{"formula": "Ag2SnTeSe2", "sg": "Cmc21", "case": "p-type conduction", "xc": "HSE06 + spin-orbit coupling", "Seebeck coefficient at 900 K and a carrier concentration of 1e+18 cm⁻³ [uV/K]": 109, "Seebeck coefficient at 900 K and a carrier concentration of 1e+19 cm⁻³ [uV/K]": 432, "Seebeck coefficient at 900 K and a carrier concentration of 1e+20 cm⁻³ [uV/K]": 256, "Seebeck coefficient at 900 K and a carrier concentration of 1e+21 cm⁻³ [uV/K]": 109}